[r2SCAN] low-density amorphous InGaZnO4 (5.24 g/cm³), O atom (bonded to 1 In, 1 Ga and 1 Zn; 2.84 Å from the defect) at interstitial H (charge -1; as a hydroxyl; nearest metals Zn at 2.5 Å, In at 2.5 Å, In at 2.6 Å, Zn at 2.6 Å and In at 3.6 Å) (remark: such values missed their lab check; a learned potential made the glass; metals trap two of the electrons, and in HSE06 such forms are almost never as stable as charge +1; includes a lasting rearrangement of the glass): quadrupole coupling C_Q of ¹⁷O = 4.73 MHz, field-gradient asymmetry η = 0.10